crystal, space group, case, theory, remark, result
Ta2Pt3, I4/mmm, -, SCAN+rVV10, -, mean atomic volume 16.0 Å3/atom
ordered CuGaSe1.5S0.5, C2, -, HSEsol, -, conduction-band effective mass 0.13 m_e
TiV, Pm-3m, -, r2SCAN-L, not the ground state; doubtful, ΔHf 0.14 eV/atom
GaB3N4, P-43m, -, PBEsol, -, conduction-band effective mass 0.50 m_e
LaAuSn, F-43m, -, PBEsol, -, ΔHf -0.89 eV/atom
Mg5Co, P4/mmm, -, MS-B86bl, -, theoretical bandgap 0.00 eV
ordered Ga0.5Al1.5NSb, Cmm2, -, HISS, -, theoretical bandgap 0.00 eV
LaAgAu2, I4/mmm, on the lattice of LaRhAu2, mBEEF, -, theoretical bandgap 0.00 eV
In5Sb3Se3, Pmm2, -, r2SCAN+SOC, -, theoretical Eg (direct) 0.216 eV
Zr4PdHg, P4/mmm, -, optB88-vdW, -, density of states N(E) averaged over approximately EF ± 0.2 eV 0.836 states/eV per atom
InGa2P3, I-4m2, "(001)-plane biaxial strain: +2.4%, cell clamped out of plane", PBEsol, without LO-TO splitting, ω_max(Γ) 336 1/cm
ScPtPdIn, F-43m, (111)-plane biaxial strain: -2.4%, HSE06, -, mean atomic volume 17.0 Å3/atom
Ba2ZnSi, R3m, -, PET-OMAD-S (machine-learned potential), without LO-TO splitting, ω_max(Γ) 282 1/cm
TaW2Ti, C2/m, -, PBEsol, -, "density of states N(E) averaged over approximately EF ± 0.2 eV 1.115 states/eV per atom; avg. Fermi velocity vF 4.531 10⁵ m/s; G_VRH 73.88 GPa; Young's modulus (Voigt–Reuss–Hill average) 200.7 GPa; free-carrier plasma energy averaged over all directions 7.117 eV; product of resistivity and electron mean free path, averaged over directions 5.586 10⁻¹⁶ Ω m²"
TiGe2O6, P-31m, -, rigid-ion Morse (force field), without LO-TO splitting, ω_max(Γ) 893 1/cm
CaAg2In, Fm-3m, at a pressure of 6 GPa, HSE06, -, density of states N(E) averaged over approximately EF ± 0.2 eV 0.357 states/eV per atom; avg. Fermi velocity vF 9.247 10⁵ m/s